compound & space group & theory & result \\
\hline
Ca$_{2}$MnNbO$_{6}$ & P2$_{1}$/c & r2SCAN+U & net magnetization 0.00 Bohr magnetons per atom \\
Bi$_{2}$OY$_{2}$ & C2/m & r2SCAN+rVV10 & electric field gradient V$_{zz}$ at O 0.81 ×10²¹ V/m²; O-site field-gradient asymmetry parameter 0.23; modulus of the oxygen nuclear quadrupole coupling e²Qq/h 0.503 MHz; highest-frequency O NQR line 0.149 MHz \\